When Ta2W2MoN5 (P3m1, trigonal) is calculated with PBEsol, the energy of formation is -0.73 eV/atom.
We ran LDA on BaAg2SiSe2Te2 (C2, monoclinic) and found that its volume is 26.7 Å³/atom.
We ran rSCAN on ZrHfGe2Sb2 (P4mm, tetragonal) and found that its energy of formation is -0.59 eV/atom.
We ran rMS-RPBEl on Sc3Ni2Cd (P4/mmm) and found that its energy of formation is -0.43 eV/atom.
When ZnRhF6 (R-3, rhombohedral) is calculated with mBEEF, the net moment is 0.12 μB/atom.
We ran LDA on IrCu7 (P4/mmm, tetragonal) and found that its energy of formation is 0.06 eV/atom.
We ran PET-OMat-S (machine-learned potential) on AgNiZn2 (P4/mmm, tetragonal) and found that its energy of formation is -0.09 eV/atom.
We ran vdW-DF3-opt1 on MgCd4S2Se3 (R3m, rhombohedral) and found that its volume is 26.6 Å³/atom.
We ran LDA on Hf3Zr3AuSn (R3) and found that its calculated band gap is 0.00 eV.
When MgMo2O4 (Fd-3m, cubic) (pressurized to 9 GPa) is calculated with r2SCAN (remark: without LO-TO splitting), the top optical phonon is 794 cm-1.
We ran DSH on K2SnCd2Te4 (C2/m, monoclinic) and found that its calculated band gap is 1.80 eV.
When ScAl3N4 (R3m) (-0.75% biaxial strain in the (0001) plane) is calculated with PBEsol, the energy relative to the unstrained cell is 1.636 meV/atom and the mean in-plane stress, positive in tension is -3.109 GPa.
We ran rigid-ion Morse (force field) on TiSiO4 (Cmmm, orthorhombic) (remark: without LO-TO splitting) and found that its top optical phonon is 953 cm-1.
We ran PBEsol on In5As2Sb3 (R3m, rhombohedral) (+1.5% (11-20) biaxial strain) and found that its lowest optical phonon at the zone centre (negative if imaginary) is 25.62 cm⁻¹.
When InGa5PBi5 (Pmm2) is calculated with LDA, the density of states within about 0.4 eV of the Fermi level is 0.156 states/eV per atom.
We ran r2SCAN on Mg3HgS4 (P-43m, cubic) ([001] axis strained by -2.25%, remaining dimensions unchanged) and found that its energy relative to the unstrained cell is 2.876 meV/atom and its uniaxial stress, positive in tension is -1.701 GPa.